1. zinc-blende GaP in F-43m, Cd on Ga's site next to a vacancy of P, in its lowest form at each charge: DFT-r2SCAN (remark: not checked against measurements) relaxation volume in charge state -1 with the Fermi level at the valence band maximum -12.6 Å³, trace of the relaxation volume tensor for q = -1, E_F at the CBM -9.5 Å³, (dE_f/dε_∥)_min over orientations, (001) biaxial strain, tension positive, q = -1, E_F = E_VBM 59 meV/%, maximum dE_f/dε over defect orientations for biaxial tensile strain in the (001) plane, q = -1, E_F at the VBM 120 meV/%, dE_f/dε for uniaxial stress ∥ [110] (ε > 0 in tension, q = -1, E_F = E_VBM, min. over orientations) -14 meV/%, max. dE_f/dε over orientations (uniaxial stress ∥ [110], tensile ε > 0, q = -1, E_F = E_VBM) 72 meV/%
2. 4H-silicon carbide, complex formed by a nitrogen interstitial defect and a phosphorus-for-silicon substitution, charge-state-specific ground-state geometry: DFT-HSE06 (remark: not checked against measurements) relaxation volume in charge state +1 with the Fermi level at the valence band maximum 8.5 Å³, trace of the relaxation volume tensor for q = +1, E_F at the CBM 8.9 Å³, dE_f/dε_∥ ((001) biaxial strain, tension positive, charge state +1, E_F = E_VBM) -295 meV/%, dE_f/dε for uniaxial stress ∥ [100] (ε > 0 in tension, q = +1, E_F = E_VBM, min. over orientations) -187 meV/%, max. dE_f/dε over orientations (uniaxial stress ∥ [100], tensile ε > 0, q = +1, E_F = E_VBM) -1 meV/%
3. bixbyite indium oxide, complex formed by a molybdenum-for-indium substitution and a gallium-for-indium substitution, charge-state-specific ground-state geometry: DFT-r2SCAN (remark: not checked against measurements) relaxation volume in charge state +3 with the Fermi level at the valence band maximum -5.8 Å³, trace of the relaxation volume tensor for q = +3, E_F at the CBM 10.4 Å³, (dE_f/dε_∥)_min over orientations, (001) biaxial strain, tension positive, q = +3, E_F = E_VBM 56 meV/%, maximum dE_f/dε over defect orientations for biaxial tensile strain in the (001) plane, q = +3, E_F at the VBM 70 meV/%, dE_f/dε for uniaxial stress ∥ [110] (ε > 0 in tension, q = +3, E_F = E_VBM, min. over orientations) -14 meV/%, max. dE_f/dε over orientations (uniaxial stress ∥ [110], tensile ε > 0, q = +3, E_F = E_VBM) 62 meV/%
4. HZO in Pc, complex formed by an yttrium-for-hafnium substitution and a lanthanum-for-zirconium substitution, ordered alloy, lowest-energy configuration for each charge state: DFT-HSE06 (remark: not checked against measurements) V_rel (q = 0) 20.9 Å³, slope of the defect formation energy versus biaxial strain in the (001) plane (tensile positive) for charge state 0 -314 meV/%, formation energy change per unit tensile strain under [100] uniaxial stress, defect charge 0 -99 meV/%
5. zinc-blende GaAs in F-43m, Cu on Ga's site next to Ga on As's site, in its lowest form at each charge: HSEsol relaxation volume in charge state -2 with the Fermi level at the valence band maximum 0.2 Å³, trace of the relaxation volume tensor for q = -2, E_F at the CBM -35.1 Å³, dE_f/dε_∥ ((001) biaxial strain, tension positive, charge state -2, E_F = E_VBM) -1 meV/%, dE_f/dε for uniaxial stress ∥ [110] (ε > 0 in tension, q = -2, E_F = E_VBM, min. over orientations) -47 meV/%, max. dE_f/dε over orientations (uniaxial stress ∥ [110], tensile ε > 0, q = -2, E_F = E_VBM) 46 meV/%
6. NbC in Fm-3m, Cl trapped at a vacancy of C, Cl next to 6 Nb and 12 C: DFT-r2SCAN (remark: rough, from a coarse k-mesh) relaxation volume ΔV_rel 12.3 Å³
7. hexagonal gallium nitride, complex formed by a manganese-for-gallium substitution and a calcium-for-gallium substitution, charge-state-specific ground-state geometry: DFT-HSE06 (remark: not checked against measurements) V_rel (q = 0) 9.8 Å³, slope of the defect formation energy versus biaxial strain in the (001) plane (tensile positive) for charge state 0 -259 meV/%, rate of change of the formation energy with uniaxial-stress tensile strain along [100], q = 0, lowest value over orientations -116 meV/%, strain sensitivity of the defect formation energy under [100] uniaxial tensile stress, signed maximum over orientations (q = 0) -74 meV/%
8. zinc-blende ZnS in F-43m, interstitial La, in the lowest form on its migration path: DFT-r2SCAN (remark: not checked against measurements) relaxation volume in charge state +3 with the Fermi level at the valence band maximum 46.8 Å³, trace of the relaxation volume tensor for q = +3, E_F at the CBM 74.9 Å³
9. quartz (silica) in P3221, complex formed by a nitrogen-for-oxygen substitution and an aluminum-for-silicon substitution, charge-state-specific ground-state geometry: DFT-r2SCAN (remark: the pair may not be bound; not checked against measurements) relaxation volume in charge state -1 with the Fermi level at the valence band maximum 12.1 Å³, trace of the relaxation volume tensor for q = -1, E_F at the CBM -2.9 Å³
10. α-Al2O3 in R-3c, Hf on Al's site next to interstitial O, in its lowest form at each charge: DFT-HSE06 (remark: not checked against measurements) relaxation volume in charge state +2 with the Fermi level at the valence band maximum 20.0 Å³, trace of the relaxation volume tensor for q = +2, E_F at the CBM 36.5 Å³
11. dimolybdenum carbide in Pbcn, oxygen interstitial defect, stablest site, O surrounded by 4 Mo atoms, host C shifted off lattice sites: DFT-r2SCAN (remark: rough, from a coarse k-mesh) relaxation volume ΔV_rel 8.9 Å³
12. CoSi in P213, S trapped at a vacancy of Co, S next to 3 Co and 5 Si: DFT-r2SCAN (remark: rough, from a coarse k-mesh) relaxation volume ΔV_rel 9.3 Å³
13. wurtzite aluminum nitride in P63mc, complex formed by a hafnium-for-aluminum substitution and a beryllium-for-aluminum substitution, charge-state-specific ground-state geometry: DFT-HSE06 (remark: not checked against measurements) relaxation volume in charge state -1 with the Fermi level at the valence band maximum 4.9 Å³, trace of the relaxation volume tensor for q = -1, E_F at the CBM -2.1 Å³, dE_f/dε_∥ ((001) biaxial strain, tension positive, charge state -1, E_F = E_VBM) -253 meV/%, dE_f/dε for uniaxial stress ∥ [100] (ε > 0 in tension, q = -1, E_F = E_VBM, min. over orientations) -97 meV/%, max. dE_f/dε over orientations (uniaxial stress ∥ [100], tensile ε > 0, q = -1, E_F = E_VBM) -82 meV/%
14. diamond cubic silicon in Fd-3m, complex formed by a substitutional platinum atom and a substitutional arsenic atom, charge-state-specific ground-state geometry: DFT-r2SCAN V_rel (q = 0) 0.6 Å³, biaxial strain coefficient of the defect formation energy ((001) plane, tensile positive), lowest value over all orientations, charge state 0 -59 meV/%, max. slope of formation energy vs. (001) biaxial tensile strain across orientational variants of the defect, charge 0 22 meV/%, rate of change of the formation energy with uniaxial-stress tensile strain along [110], q = 0, lowest value over orientations -52 meV/%, strain sensitivity of the defect formation energy under [110] uniaxial tensile stress, signed maximum over orientations (q = 0) 68 meV/%
15. boron nitride in F-43m, complex formed by a beryllium-for-boron substitution and a beryllium-for-boron substitution, charge-state-specific ground-state geometry: DD-r2SCAN (remark: not checked against measurements) relaxation volume in charge state -1 with the Fermi level at the valence band maximum 5.5 Å³, trace of the relaxation volume tensor for q = -1, E_F at the CBM 4.9 Å³, (dE_f/dε_∥)_min over orientations, (001) biaxial strain, tension positive, q = -1, E_F = E_VBM -259 meV/%, maximum dE_f/dε over defect orientations for biaxial tensile strain in the (001) plane, q = -1, E_F at the VBM -150 meV/%, dE_f/dε for uniaxial stress ∥ [110] (ε > 0 in tension, q = -1, E_F = E_VBM, min. over orientations) -131 meV/%, max. dE_f/dε over orientations (uniaxial stress ∥ [110], tensile ε > 0, q = -1, E_F = E_VBM) -19 meV/%
16. cubic yttrium oxide, antimony-for-yttrium substitution, charge-state-specific ground-state geometry: DFT-r2SCAN (remark: not checked against measurements) relaxation volume in charge state -2 with the Fermi level at the valence band maximum 14.3 Å³, trace of the relaxation volume tensor for q = -2, E_F at the CBM 5.6 Å³, (dE_f/dε_∥)_min over orientations, (001) biaxial strain, tension positive, q = -2, E_F = E_VBM -149 meV/%, maximum dE_f/dε over defect orientations for biaxial tensile strain in the (001) plane, q = -2, E_F at the VBM -116 meV/%, dE_f/dε for uniaxial stress ∥ [110] (ε > 0 in tension, q = -2, E_F = E_VBM, min. over orientations) -69 meV/%, max. dE_f/dε over orientations (uniaxial stress ∥ [110], tensile ε > 0, q = -2, E_F = E_VBM) -23 meV/%
17. beta-silicon nitride, complex formed by a boron-for-silicon substitution and an aluminum-for-silicon substitution, charge-state-specific ground-state geometry: DFT-r2SCAN (remark: not checked against measurements) V_rel (q = 0) -0.2 Å³, slope of the defect formation energy versus biaxial strain in the (001) plane (tensile positive) for charge state 0 -213 meV/%, rate of change of the formation energy with uniaxial-stress tensile strain along [100], q = 0, lowest value over orientations -138 meV/%, strain sensitivity of the defect formation energy under [100] uniaxial tensile stress, signed maximum over orientations (q = 0) 17 meV/%
18. monoclinic hafnium oxide in P21/c, complex formed by a nitrogen-for-oxygen substitution and a barium-for-hafnium substitution, charge-state-specific ground-state geometry: DD-r2SCAN (remark: not checked against measurements) relaxation volume in charge state +2 with the Fermi level at the valence band maximum 14.6 Å³, trace of the relaxation volume tensor for q = +2, E_F at the CBM 17.1 Å³
19. rutile SnO2 in P42/mnm, In on Sn's site next to Sb on Sn's site, in its lowest form at each charge: DD-r2SCAN (remark: not checked against measurements) relaxation volume in charge state +1 with the Fermi level at the valence band maximum 2.2 Å³, trace of the relaxation volume tensor for q = +1, E_F at the CBM 10.8 Å³
20. dititanium nitride in P42/mnm, I bound to the Ti vacancy, I environment: 8 Ti + 2 N, off-lattice host N: DFT-r2SCAN (remark: rough, from a coarse k-mesh) relaxation volume ΔV_rel 10.8 Å³
21. monoclinic gallium oxide, complex formed by a gallium monovacancy and a calcium-for-gallium substitution, charge-state-specific ground-state geometry: DD-r2SCAN (remark: not checked against measurements) relaxation volume in charge state -1 with the Fermi level at the valence band maximum 10.7 Å³, trace of the relaxation volume tensor for q = -1, E_F at the CBM 3.6 Å³
22. rutile germanium dioxide, complex formed by a nitrogen-for-oxygen substitution and a nitrogen-for-oxygen substitution, charge-state-specific ground-state geometry: DFT-r2SCAN (remark: not checked against measurements) V_rel (q = 0) 4.2 Å³